Calculated properties

rev-vdW-DF2 predicts that Hf4SSe7 [P3m1, #156] (biaxially strained by +2% in the (0001) plane) has a strain normal to the (0001) plane of -0.857 %. PBEsol predicts that a two-dimensional crystal of GeBi2Te4 (uniaxial strain of +1% parallel to the shortest primitive vector) (remark: doubtful: the gap is so narrow that the bands may be inverted) has a mean electron effective mass of 0.08 electron masses. rev-vdW-DF2 gives Sn3CuO4 [P4mm, #99] a lattice constant a of 3.844 Å, a lattice constant c of 9.063 Å, a density of 5.996 g/cm³, a mean distance to the nearest neighbour of 2.136 Å, a shortest distance from O to its first shell of neighbours of 1.955 Å and a longest distance from O to its first shell of neighbours of 2.259 Å. PBE gives Ir3Cr [Pm-3m, #221] a density of 18.79 g/cm³, a mean distance to the nearest neighbour of 2.698 Å, a lattice constant a of 3.815 Å and a mean distance from the Cr site to its 12 nearest neighbours of 2.698 Å. As measured, Ir3Cr (Pm-3m) has a = 3.801 Å (α', ordered Cu3Au type).